Calculated properties

The etch step (*Si)2(*SiH)Si(NH2) + HF(g) + HF(g) → (*Si)2SiF(NH2) + *SiH2 + HF(g) (HF breaking the Si-Si dimer bond, with a second HF as the proton's relay) on (100) face of silicon in the 2×1 reconstruction, with each dimer passivated by one NH₂ and one H and NH₂ confined to one side of the row (cell area 1.18 nm²) was studied in HSE06-D3(BJ)//r2SCAN+rVV10 (remark: its k-points omit Γ, so the gap may be too wide), where its calculated gap of the thin slab with its surface states (before the step) equals 1.96 eV, its highest occupied level of the slab (before the step, relative to vacuum) equals -4.84 eV, its lowest unoccupied level of the slab (before the step, relative to vacuum) equals -2.87 eV, its calculated gap of the thin slab with its surface states (after the step, with any gaseous product gone) equals 2.06 eV, its highest occupied level of the slab (after the step, with any gaseous product gone, relative to vacuum) equals -4.84 eV and its lowest unoccupied level of the slab (after the step, with any gaseous product gone, relative to vacuum) equals -2.77 eV.
Within r2SCAN+rVV10, the etch step (*O)3ZrF + HF(g) + H2O(g) → (*O)2ZrF2···*OH + H2O(g) (HF adding across the Zr-O back bond, with H2O as the proton's relay; Zr in place of the reacting Si atom) on α-cristobalite SiO2(101) with 4.9 single silanols per nm² (1.63 nm² cell) is found to have a calculated gap of the thin slab with its surface states (before the step) of 6.46 eV and a calculated gap of the thin slab with its surface states (after the step, with any gaseous product gone) of 5.94 eV.